DFT results

| compound | symmetry | theory | ΔHf [eV/atom] | measured |
|---|---|---|---|---|
| Ca₃Cr₂Si₃O₁₂ | Ia3̄d | r2SCAN+U | -3.15 | formation enthalpy -3.1272 eV/atom (uvarovite, 298 K) |
| Li₂BiSbS₄ | P2/m | r2SCAN+rVV10 | -0.81 | - |